{"formula": "Ga3Al3O6N2", "sg": "R-3m", "xc": "r2SCAN", "shear modulus of elasticity [GPa]": 126, "elastic modulus [GPa]": 317}
{"formula": "Mn2B", "sg": "I4/mcm", "xc": "PBE", "shear modulus of elasticity [GPa]": 168, "elastic modulus [GPa]": 412}